Cu9 Si4 Sr1 (I4/mcm, No. 140) by r2SCAN -> crystal density 6.80 g/cc, E_hull (compound itself excluded from the hull) -59 meV/atom, cohesive energy 4.21 eV/atom, N(E_F) 0.16 per eV per atom
Cu1 N2 O6 (I4_1/a, No. 88) by r²SCAN+U -> bulk elastic modulus 2 GPa
BaZrPb (I4/mmm), no spin by r²SCAN+rVV10 -> cell volume per atom 33.4 Å³/atom
Ga1 Pt1 Se3 (P-3m1, No. 164) by HSE06 -> calculated band-gap energy 0.92 eV
Ti11IrO24 (P2) by r²SCAN+U -> net spin moment 0.00 Bohr magnetons per atom
sillenite Bi12SiO20 by HSE06 -> calculated band-gap energy 3.61 eV; vs measured: band gap = 3.2 eV (single crystal)
Hf3 O16 Sn5 (C2, No. 5) by r²SCAN+rVV10 -> net spin moment 0.00 Bohr magnetons per atom
Co1 K16 Mo7 O32 (Pm, No. 6) by r²SCAN+U -> formation energy -2.05 eV/atom